First-principles data

* Mg3ZnS2Se2 (space group P3m1): MACE-MPA-0 (machine-learned potential) formation enthalpy -1.16 eV/atom